First-principles data

At the HSE06+D3(BJ) level, HfVSe4 in P-3m1 shows a highest spin moment of any atom of 1.343 Bohr magnetons.
According to WC, orthorhombic YSeS in Pmmm, no. 47 (1:1 superlattice) (remark: doubtful: the gap is so narrow that the bands may be crossed or inverted) has a calculated band gap Eg of 0.1 eV.